DFT results

A 2D slab of CoMoS2Se2 (Cm) (1 monolayer) was studied in PBE, where its density of states within about 0.2 eV of the Fermi energy equals 0.581 states/eV per atom, its spin polarisation in the vicinity of the Fermi level equals 47.61 % and its largest on-site spin moment equals 0.673 Bohr magnetons.
the Nb2CN(100) surface (Imm2) (film thickness 6.0 Å) was studied in PBE, where its density of states within about 0.2 eV of the Fermi energy equals 0.643 states/eV per atom.
Within PBE, the TaW(010) surface (Cmmm) (film thickness 4.6 Å) is found to have a density of states within about 0.2 eV of the Fermi energy of 1.278 states/eV per atom.
Within PBE, the Mo2CoS4(001) surface (C2/m) (film thickness 10.8 Å) is found to have a density of states within about 0.2 eV of the Fermi energy of 0.761 states/eV per atom.
the NiAs-type NiBi(10-10) surface (film thickness 3.6 Å) was studied in LDA, where its density of states within about 0.2 eV of the Fermi energy equals 1.342 states/eV per atom.
Within LDA, the CsCl-type CoAl(110) surface (film thickness 8.1 Å) is found to have a density of states within about 0.2 eV of the Fermi energy of 0.758 states/eV per atom.
Within PW91, Ni3Sn4 (C2/m) is found to have a density of states within about 0.2 eV of the Fermi energy of 0.436 states/eV per atom.
Within optB88-vdW, the CrTiHfN3(010) surface (Imm2) (film thickness 8.6 Å) is found to have a density of states within about 0.2 eV of the Fermi energy of 0.241 states/eV per atom, a spin polarisation in the vicinity of the Fermi level of -50.51 % and a largest on-site spin moment of 3.202 Bohr magnetons.
Within PBEsol, the (101) surface of tetragonal WSi2 (I4/mmm) (6.0 Å film) is found to have a density of states within about 0.2 eV of the Fermi energy of 0.659 states/eV per atom.
Within r²SCAN, ScP (P63/mmc) is found to have a density of states within about 0.2 eV of the Fermi energy of 0.122 states/eV per atom.
the Ag2CuSn(100) surface (Pmn21) (film thickness 9.2 Å) was studied in optB88-vdW, where its density of states within about 0.2 eV of the Fermi energy equals 0.245 states/eV per atom.
Within PBE, PdNi2 (I4/mmm) is found to have a density of states within about 0.2 eV of the Fermi energy of 1.626 states/eV per atom, an average Fermi velocity of 2.518 10⁵ m/s, a spin polarisation in the vicinity of the Fermi level of -77.01 %, a G_Hill of 71.70 GPa, an E_VRH of 190.0 GPa and a C11 of 276.3 GPa.
fcc Ir (Fm-3m) was studied in PBE, where its density of states within about 0.2 eV of the Fermi energy equals 0.973 states/eV per atom and its average Fermi velocity equals 7.545 10⁵ m/s.
WC (P63mc) was studied in r²SCAN, where its density of states within about 0.2 eV of the Fermi energy equals 0.234 states/eV per atom and its average Fermi velocity equals 3.695 10⁵ m/s.
The (110) surface of Ru2CoSn (Fm-3m) (6.5 Å film) was studied in r²SCAN, where its density of states within about 0.2 eV of the Fermi energy equals 0.815 states/eV per atom, its spin polarisation in the vicinity of the Fermi level equals -22.06 % and its largest on-site spin moment equals 2.413 Bohr magnetons.
the Pd2GeSi(010) surface (Pmc21) (film thickness 12.6 Å) was studied in optB86b-vdW (remark: doubtful), where its density of states within about 0.2 eV of the Fermi energy equals 0.391 states/eV per atom.
Within LDA, a 2D slab of VS2 (R-3m) (N = 3 layers) is found to have a density of states within about 0.2 eV of the Fermi energy of 0.713 states/eV per atom.
the CuZn(10-10) surface (R-3m) (film thickness 5.3 Å) was studied in PBEsol (remark: doubtful), where its density of states within about 0.2 eV of the Fermi energy equals 0.353 states/eV per atom.
The (11-20) surface of theta-TaN (P-6m2) (4.4 Å film) was studied in r²SCAN, where its density of states within about 0.2 eV of the Fermi energy equals 0.924 states/eV per atom.
Within PBE, the (010) surface of TiAlAs (Fdd2) (8.9 Å film) is found to have a density of states within about 0.2 eV of the Fermi energy of 0.817 states/eV per atom.
Within LDA, the TiGeSi(110) surface (Fdd2) (film thickness 4.2 Å) is found to have a density of states within about 0.2 eV of the Fermi energy of 0.749 states/eV per atom.
Within LDA, a 2D slab of TiSnSSe3 (Cm) (1 monolayer) is found to have a density of states within about 0.2 eV of the Fermi energy of 0.198 states/eV per atom.
Within r²SCAN, a (11-20) film of CrB2 (about 7 Å thick, with W for the outermost Cr) is found to have a density of states within about 0.2 eV of the Fermi energy of 0.363 states/eV per atom, a spin polarisation in the vicinity of the Fermi level of 39.14 % and a largest on-site spin moment of 1.877 Bohr magnetons.
Within PBEsol, the orthorhombic IrSi(100) surface (film thickness 11.1 Å) is found to have a density of states within about 0.2 eV of the Fermi energy of 0.642 states/eV per atom.
Within PBEsol, the (010) surface of W3Ag2 (Fmmm) (8.9 Å film) is found to have a density of states within about 0.2 eV of the Fermi energy of 0.763 states/eV per atom.
Within PBE, the RuNiAl2(110) surface (P4/mmm) (film thickness 4.2 Å) is found to have a density of states within about 0.2 eV of the Fermi energy of 0.748 states/eV per atom.
Within PBE, the MgAg3(100) surface (I4/mmm) (film thickness 8.1 Å) (remark: doubtful) is found to have a density of states within about 0.2 eV of the Fermi energy of 0.311 states/eV per atom.
Within PBE, the C11b Cr2Al(110) surface (film thickness 8.4 Å) (remark: doubtful) is found to have a density of states within about 0.2 eV of the Fermi energy of 0.737 states/eV per atom.
Within PBEsol, GeSiCSn (P3m1) is found to have a density of states within about 0.2 eV of the Fermi energy of 0.075 states/eV per atom.
Within r2SCAN+rVV10, the FeB4(010) surface (Pnnm) (film thickness 7.9 Å) (remark: doubtful) is found to have a density of states within about 0.2 eV of the Fermi energy of 0.335 states/eV per atom.
A 2D slab of W2Mo2STe7 (Pm) (N = 2 layers) was studied in PBE+rVV10L, where its density of states within about 0.2 eV of the Fermi energy equals 0.318 states/eV per atom.
Within r²SCAN, the TaNbC2(010) surface (C2/m) (film thickness 6.3 Å) is found to have a density of states within about 0.2 eV of the Fermi energy of 0.392 states/eV per atom.